First-principles data

reaction Si(SiH<sub>3</sub>)<sub>2</sub>(OH)-SiH<sub>3</sub> + NH<sub>3</sub> (Si-Si cleavage, aqueous, Si cluster model), with 3 extra explicit solvent waters and 1 molar etchant, a second alternative (associative) to the lowest-lying pathway found / DLPNO-CCSD(T)/CBS//B3LYP-D4 plus ωB97M-V/SMD solvation (remark: this method missed its lab check; rough, as a constrained structure stands in for a saddle) / Gibbs energy barrier at 25 °C (largest rise from the reactants or any minimum reached first) 144.8 kJ/mol
Si–Ge bond cleavage in SiH<sub>2</sub>(GeH<sub>3</sub>)-GeH<sub>3</sub> (a cluster model of SiGe) by aqueous F⁻ in the presence of NH<sub>4</sub>⁺, 3 extra explicit H2O, [preassociated etchant] = 1 M, associative mechanism / r2SCAN-D4/SMD//B3LYP-D4 (remark: this method missed its lab check; ωB97M-V's barriers for Ge and SiGe are far above those from measured etch rates) / Gibbs energy barrier at 25 °C (largest rise from the reactants or any minimum reached first) 83.9 kJ/mol / log10 of the Eyring rate per bond in s⁻¹ (25 °C, 1 mol/L of preassociated etchant) -1.9
aqueous Si-H bond oxidation of an edge SiH-H on a Si₁₀ cluster model of H-terminated Si(100), by H<sub>2</sub>O<sub>2</sub> (with NH<sub>3</sub>), 3 additional explicit water molecules, 1 M preassociated etchant, stepwise oxidation / LC-ωPBE-D3(BJ)/SMD//B3LYP-D4 (remark: this method missed its lab check) / Gibbs energy barrier at 25 °C (largest rise from the reactants or any minimum reached first) 131.4 kJ/mol / log10 of the Eyring rate per bond in s⁻¹ (25 °C, 1 mol/L of preassociated etchant) -10.2
H<sub>3</sub>PO<sub>4</sub>-assisted hydrolysis of the Si–O bond in the SiO<sub>2</sub> cluster model SiF<sub>3</sub>-OSi(OH)F<sub>2</sub> in aqueous solution, microsolvated by 3 extra waters, 1 mol/L etchant, associative route, not the most favorable path found / PBE0-D3(BJ)/SMD//B3LYP-D4 (remark: this method missed its lab check; rough, as a constrained structure stands in for a saddle) / Gibbs energy barrier at 25 °C (largest rise from the reactants or any minimum reached first) 56.3 kJ/mol
aqueous scission of the silicon–oxygen bond in Si(OH)<sub>3</sub>-OSi(OSiH<sub>3</sub>)<sub>3</sub> (a molecular model for SiO<sub>2</sub>) by HF in the presence of H<sub>3</sub>O⁺, 1 M pre-complexed etchant, +3 explicit H2O, associative route, alternative to the lowest route found / LC-ωPBE-D3(BJ)/SMD//B3LYP-D4 (remark: this method missed its lab check) / Gibbs energy barrier at 25 °C (largest rise from the reactants or any minimum reached first) 63.8 kJ/mol
the aqueous cleavage of the Si-H bond of SiH2(GeH3)-H (a cluster model of SiGe) by F⁻ with NH4⁺, 3 further explicit waters, etchant at 1 mol/L, its parts already together, associative path / r2SCAN-D4/SMD//B3LYP-D4 (remark: this method missed its lab check) / Gibbs energy barrier at 25 °C (largest rise from the reactants or any minimum reached first) 83.7 kJ/mol / log10 of the Eyring rate per bond in s⁻¹ (25 °C, 1 mol/L of preassociated etchant) -1.9
H<sub>3</sub>PO<sub>4</sub>-mediated Si–O bond scission in the SiO<sub>2</sub> model cluster Si(OH)<sub>3</sub>-OSi(OH)<sub>3</sub> in water, etchant 1 mol dm⁻³, 1 additional explicit solvent water, associative mechanism / ωB97M-V/C-PCM//B3LYP-D4 (remark: this method missed its lab check) / Gibbs energy barrier at 25 °C (largest rise from the reactants or any minimum reached first) 80.7 kJ/mol / log10 of the Eyring rate per bond in s⁻¹ (25 °C, 1 mol/L of etchant) -1.3
aqueous cleavage of the Si-H bond in SiH(NH<sub>2</sub>)<sub>2</sub>-H (cluster model of H-rich nitride or polysilazane) by OH⁻, microsolvated by 3 extra waters, 1 mol/L etchant, associative route, not the most favorable path found / ωB97M-V/SMD//B3LYP-D4 (remark: this method missed its lab check) / Gibbs energy barrier at 25 °C (largest rise from the reactants or any minimum reached first) 65.1 kJ/mol
wet chemical oxidation of the Ge-Si bond in SiGe (cluster model Ge(SiH<sub>3</sub>)(OH)<sub>2</sub>-SiH<sub>3</sub>) by HO<sub>2</sub>⁻ in water, 1 further explicit water, etchant at 1 mol/L, a second alternative to the lowest path found, multistep oxidation / ωB97M-V/SMD//B3LYP-D4 (remark: this method missed its lab check; rough, as a constrained structure stands in for a saddle; with so few waters the barrier may be far off; ωB97M-V's barriers for Ge and SiGe are far above those from measured etch rates) / Gibbs energy barrier at 25 °C (largest rise from the reactants or any minimum reached first) 38.1 kJ/mol
Si(SiH<sub>3</sub>)F<sub>2</sub>-SiH<sub>3</sub> + HO<sub>2</sub>⁻ reaction in water (Si–Si bond oxidation, silicon cluster model), 1 further explicit water, etchant at 1 mol/L, an alternative to the lowest path found, multistep oxidation / ωB97M-V/C-PCM//B3LYP-D4 (remark: this method missed its lab check; rough, as a constrained structure stands in for a saddle; with so few waters the barrier may be far off) / Gibbs energy barrier at 25 °C (largest rise from the reactants or any minimum reached first) 30.3 kJ/mol
hydrolysis of the Ge–Si bond in the SiGe cluster model GeH<sub>2</sub>(SiH<sub>3</sub>)-SiH<sub>3</sub> by H2O in aqueous solution, no further explicit waters, etchant at 1 mol/L, direct path with no adduct / ωB97M-V/C-PCM//B3LYP-D4 (remark: this method missed its lab check; ωB97M-V's barriers for Ge and SiGe are far above those from measured etch rates) / Gibbs energy barrier at 25 °C (largest rise from the reactants or any minimum reached first) 219.3 kJ/mol / log10 of the Eyring rate per bond in s⁻¹ (25 °C, in pure water) -25.6
F⁻-induced Si–Si bond scission in the silicon model cluster Si(OH)<sub>3</sub>–SiF<sub>3</sub> in water, with 3 extra explicit water molecules and 1 M etchant, via an associative route / ωB97M-V/C-PCM//B3LYP-D4 (remark: this method missed its lab check) / Gibbs energy barrier at 25 °C (largest rise from the reactants or any minimum reached first) 22.0 kJ/mol / log10 of the Eyring rate per bond in s⁻¹ (25 °C, 1 mol/L of etchant) 8.9
the aqueous cleavage of the Zr-O bond of Zr(OSiH3)2(OH)-OSiH3 (a cluster model of a silicate of Zr) by HF, 3 further explicit waters, etchant at 1 mol/L, a path on which the metal first binds the new group / ωB97M-V/C-PCM//B3LYP-D4 (remark: this method missed its lab check; the metal has fewer neighbors than in many solids, so may react far more easily than its film; the metal may hold too few waters; ωB97M-V's barriers on metals are below measured ones; forms with a further bridge, which can be much lower, were left out) / Gibbs energy barrier at 25 °C (largest rise from the reactants or any minimum reached first) 70.1 kJ/mol / log10 of the Eyring rate per bond in s⁻¹ (25 °C, 1 mol/L of etchant) 0.5
the aqueous oxidation of the Ge-Ge bond of GeH(GeH3)(SiH3)-GeH3 (a cluster model of SiGe) by H2O2, 3 further explicit waters, etchant at 1 mol/L, one-step oxidation / r2SCAN-D4/SMD//B3LYP-D4 (remark: this method missed its lab check; another saddle is lower in this method; ωB97M-V's barriers for Ge and SiGe are far above those from measured etch rates) / Gibbs energy barrier at 25 °C (largest rise from the reactants or any minimum reached first) 137.0 kJ/mol / log10 of the Eyring rate per bond in s⁻¹ (25 °C, 1 mol/L of etchant) -11.2
combined attack of HF(aq) and H3O⁺(aq) that cleaves the Si–N bond in silicon nitride modeled as the cluster Si(NH2)3-NHSi(OH)3, 3 extra explicit H2O, [preassociated etchant] = 1 M, associative mechanism / LC-ωPBE-D3(BJ)/SMD//B3LYP-D4 (remark: this method missed its lab check; probably overstates the barrier, as another protonated group would leave first; ωB97M-V's Si-N barriers are far below those from measured etch rates) / Gibbs energy barrier at 25 °C (largest rise from the reactants or any minimum reached first) 56.2 kJ/mol / log10 of the Eyring rate per bond in s⁻¹ (25 °C, 1 mol/L of preassociated etchant) 3.0
Si–N bond cleavage by aqueous HF<sub>2</sub>⁻ in the silicon nitride cluster model Si(OH)<sub>3</sub>-NH<sub>2</sub>, etchant 1 mol dm⁻³, 1 additional explicit solvent water, associative mechanism / PBE0-D3(BJ)/SMD//B3LYP-D4 (remark: this method missed its lab check; with so few waters the barrier may be far off; ωB97M-V's Si-N barriers are far below those from measured etch rates) / Gibbs energy barrier at 25 °C (largest rise from the reactants or any minimum reached first) 53.2 kJ/mol / log10 of the Eyring rate per bond in s⁻¹ (25 °C, 1 mol/L of etchant) 3.5
Si–O bond breaking mediated by two HF in the SiO<sub>2</sub> model compound Si(OH)F<sub>2</sub>-OSi(OH)<sub>3</sub> in water, 1 M pre-complexed etchant, +3 explicit H2O, associative route, alternative to the lowest route found / r2SCAN-D4/SMD//B3LYP-D4 (remark: this method missed its lab check) / Gibbs energy barrier at 25 °C (largest rise from the reactants or any minimum reached first) 28.9 kJ/mol
the aqueous cleavage of the Ge-Ge bond of Ge(OH)2F-GeH3 (a cluster model of germanium) by OH⁻, 3 further explicit waters, etchant at 1 mol/L, associative path / LC-ωPBE-D3(BJ)/SMD//B3LYP-D4 (remark: this method missed its lab check; ωB97M-V's barriers for Ge and SiGe are far above those from measured etch rates) / Gibbs energy barrier at 25 °C (largest rise from the reactants or any minimum reached first) 102.0 kJ/mol / log10 of the Eyring rate per bond in s⁻¹ (25 °C, 1 mol/L of etchant) -5.1
Ge-Si bond breaking by NH<sub>2</sub>O⁻(aq) in SiGe modeled as a GeH<sub>2</sub>(OH)-SiH<sub>3</sub> cluster, with 3 extra explicit water molecules and 1 M etchant, via a direct route with no adduct, other than the lowest route identified / PBE0-D3(BJ)/SMD//B3LYP-D4 (remark: this method missed its lab check; rough, as a constrained structure stands in for a saddle; ωB97M-V's barriers for Ge and SiGe are far above those from measured etch rates) / Gibbs energy barrier at 25 °C (largest rise from the reactants or any minimum reached first) 93.7 kJ/mol
aqueous cleavage of the Si-H bond of SiH(NH2)2-H (a cluster model of hydrogen-rich nitride or polysilazane) by HF, with 3 extra explicit water molecules and 1 M etchant, via an associative route / ωB97M-V/SMD//B3LYP-D4 (remark: this method missed its lab check; probably overstates the barrier, as another protonated group would leave first) / Gibbs energy barrier at 25 °C (largest rise from the reactants or any minimum reached first) 83.1 kJ/mol / log10 of the Eyring rate per bond in s⁻¹ (25 °C, 1 mol/L of etchant) -1.8
SiH<sub>3</sub>-H + H<sub>2</sub>O<sub>2</sub> + F⁻ reaction in water oxidizing the Si-H bond, 3 additional explicit water molecules, 1 M preassociated etchant, stepwise oxidation / LC-ωPBE-D3(BJ)/SMD//B3LYP-D4 (remark: this method missed its lab check) / Gibbs energy barrier at 25 °C (largest rise from the reactants or any minimum reached first) 141.2 kJ/mol / log10 of the Eyring rate per bond in s⁻¹ (25 °C, 1 mol/L of preassociated etchant) -11.9
the aqueous cleavage of the Si-C bond of SiF3-CH2Cl (a cluster model of a low-k film, as made or after a plasma) by F⁻, 3 further explicit waters, etchant at 1 mol/L, associative path / DLPNO-CCSD(T)/CBS//B3LYP-D4 plus ωB97M-V/SMD solvation (remark: this method missed its lab check) / Gibbs energy barrier at 25 °C (largest rise from the reactants or any minimum reached first) 122.6 kJ/mol / log10 of the Eyring rate per bond in s⁻¹ (25 °C, 1 mol/L of etchant) -8.7
the aqueous cleavage of the Si-O bond of Si(OH)3-OH by F⁻, 1 further explicit water, etchant at 1 mol/L, associative path / ωB97M-V/SMD//B3LYP-D4 (remark: this method missed its lab check; with so few waters the barrier may be far off) / Gibbs energy barrier at 25 °C (largest rise from the reactants or any minimum reached first) 57.1 kJ/mol / log10 of the Eyring rate per bond in s⁻¹ (25 °C, 1 mol/L of etchant) 2.8 / log10 of the second-order Eyring rate constant per bond in L mol⁻¹ s⁻¹ (25 °C, dilute limit) 5.2
aqueous cleavage of the Si-H bond of Si-H on the dimer of a nine-atom cage cut from Si(100) and capped with H (a cluster model of silicon) by NH2O⁻, with 3 extra explicit water molecules and 1 M etchant, via an associative route / PBE0-D3(BJ)/SMD//B3LYP-D4 (remark: this method missed its lab check) / Gibbs energy barrier at 25 °C (largest rise from the reactants or any minimum reached first) 78.4 kJ/mol / log10 of the Eyring rate per bond in s⁻¹ (25 °C, 1 mol/L of etchant) -0.9